Al2VO4 in P4122 / DFT-r2SCAN / theoretical band gap 1.94 eV
SrSe(100) deposited on YNiSb(100) / r²SCAN+rVV10 / separation work 1.45 J/m2 / shortest interatomic distance across the interface 2.65 angstrom / interface dipole (ID) -1.44 eV
Pd on InAs(001) / r²SCAN with HSE06 band edges (remark: this method failed a lab check: a barrier's change between two contacts on one III–V crystal; this method failed a lab check: a barrier's change between two nitrides or other such compounds on Si or Ge) / Schottky barrier to the conduction band -0.324 eV / Schottky barrier to the valence band 0.574 eV
Fm-3m Ar(100) on P42/mbc PdSe(001) / r²SCAN+rVV10 / separation work 0.190 J/m2 / shortest interatomic distance across the interface 2.92 angstrom / interface dipole (ID) -0.418 eV